Simulation summary

In4TiLi in Pmmm, #47 (wavelength: 300, thickness: 10) was studied in DFT (r2SCAN), where its least plasma energy over polarisations equals 2.43 eV, its reflectance at 300 nm equals 69 %, its plasmonic quality −ε1/ε2 at 300 nm equals 1.20, its lightness L* equals 86, its redness a* equals -1 and its yellowness b* equals -1.
Pt4Sc5Si6 in Immm, #71 was studied in DFT (r2SCAN), where its least plasma energy over polarisations equals 1.41 eV, its ratio of the second-greatest to the greatest of the three principal plasma energies equals 0.71 and its mean ε2 of the transitions between bands from 800 to 2500 nm equals 21.9.
W2O2BrCl3 in Cm, #8 was studied in r2SCAN+rVV10, where its least plasma energy over polarisations equals 0.47 eV, its share of sunlight that a flat surface absorbs equals 60 %, its plasmonic quality −ε1/ε2 at 633 nm equals 0.00 and its reflectance at 633 nm equals 39 %.
CuNaS4 in P2/m, #10 was studied in DFT (r2SCAN), where its least plasma energy over polarisations equals 3.32 eV, its share of sunlight that a flat surface absorbs equals 49 %, its plasmonic quality −ε1/ε2 at 633 nm equals 0.17, its reflectance at 633 nm equals 35 %, its transmittance of daylight through a film 10 nm thick equals 88 % and its contrast of the reflectance between polarisations at 633 nm equals 71 points.